DFT-PBEsol gives PtCoO2 [R-3m] (-4.5% uniaxial strain along [11-20], other dimensions held) (remark: doubtful: two programs disagree under PBEsol) an average band velocity magnitude at E_F of 5.542 10⁵ m/s.
PW91 predicts that orthorhombic SnGeN2 [Ima2, orthorhombic] (ε_biax = +1.5% in the (001) plane, all other strains zero) has an electron band mass of 0.29 m_e.